DFT results

| Compound | Symmetry | System | Functional | Remark | Result |
|---|---|---|---|---|---|
| α-gallium(III) nitride | - | Cr_Ga center, charge 0, spin 3/2, about C1 symmetry, nucleus: Ga with 4 N at 1.95 Å, 3.2 Å from the atom with the most spin | PBEsol on HSE06 geometries | - | CQ(⁶⁹Ga) -2.22 MHz; site spin magnetisation (Voronoi-cell integration) 0.012 electrons |
| monoclinic gallia | - | C_O center, charge +3, spin 1/2, on the O site with 3 Ga at a mean 1.91 Å, about C1 symmetry, nucleus: Ga with 3 O at 1.81 to 1.86 Å and 1 C at 2.01 Å, 2.01 Å from the atom with the most spin | hybrid DFT (HSE06) | this charge is never the stable one | CQ(⁶⁹Ga) -36.1 MHz; EFG asymmetry (Vxx − Vyy)/Vzz 0.80; site spin magnetisation (Voronoi-cell integration) 0.017 electrons; PAW-sphere s spin population of the atom 0.003 electrons; site-projected net spin of p character (PAW sphere) 0.007 electrons; d-orbital spin population in the atom's PAW sphere 0.013 electrons |
| IGZO | P2/m, monoclinic | Sn_In-V_Ga, Ga and Zn ordered in rows, charge -1, spin 1/2, on the In site with 6 O at a mean 2.19 Å, about C1 symmetry, nucleus: Ga with 5 O at 1.81 to 2.14 Å, 2.14 Å from the atom with the most spin | DD-PBE0 on HSE06 geometries | - | CQ(⁶⁹Ga) -20.0 MHz; site spin magnetisation (Voronoi-cell integration) -0.006 electrons |